K₇TaAs₄ (space group Pmn2₁) / r²SCAN+rVV10 / density 3.30 g/cm³ / E_compound − E_competing phases -37 meV/atom / crystal binding energy relative to isolated atoms 2.88 eV/atom